First-principles data

crystal & space group & theory & formation energy per atom [eV per atom] \\
\hline
CuLaOS & P4/nmm & r2SCAN & -2.31 \\